First-principles data

When the (010) surface of Ga3AlBAs5 (Cm) (7.7 Å film) is calculated with HSE06 hybrid DFT, the calculated band gap is 1.44 eV. We ran HISS+SOC on NbNi4Al5 (P4/mmm) and found that its calculated band gap is 0.00 eV. When a (010) slab of Mn₅Ga₆ (Immm) (9.2 Å slab) is calculated with DFT (PBEsol), the calculated band gap is 0.00 eV. We ran N12-SX on the (100) surface of NaBeP (P4/nmm) (5.6 Å film) and found that its calculated band gap is 1.42 eV.